Simulation summary

r²SCAN+D3(BJ)-ATM run on ScCu4Ga3O8 in P2/m, #10, aluminum substituting for gallium (site 3 of 3), site fraction 1/6 finished: substitution energy E_sub = -2.88 eV
HSE run on Sr2HfTiO6 in C2/m, #12, scandium substituting for titanium, site fraction 1/4 (remark: doubtful: a missing or small moment may come from starting with too little spin, or none) finished: substitution energy E_sub = 2.88 eV
GGA-PBEsol run on In2Ga4BP7 in Cm, #8, lead substituting for indium (site 2 of 2), site fraction 1/4 (remark: doubtful: it relaxed to a cell whose proportions differ from the given one's by over 8%) finished: substitution energy E_sub = 1.70 eV
TM run on zinc silicate-II, hydrogen substituting for oxygen, site fraction 1/16 (remark: doubtful: it includes the strain energy of another functional's geometry) finished: substitution energy E_sub = 5.56 eV